DFT results

Crystal	Case	Theory	Remark	¹⁷O C_Q [MHz]	EFG tensor asymmetry
amorphous InGaZnO4	O atom (of a hydroxyl; neighbours In at 2.05 Å (which has 5 O), In at 2.15 Å (6 O); H at 0.999 Å; 1.0 Å from the defect) at an O vacancy holding two H (charge +2; as one H on metal and a hydroxyl; the missing O was bonded to 3 In and 1 Zn; nearest metals Zn at 1.7 Å, In at 2.2 Å, In at 2.3 Å, In at 2.5 Å and Zn at 3.0 Å)	HSE06 on r2SCAN geometries	such values missed their lab check; a learned potential made the glass	5.92	0.36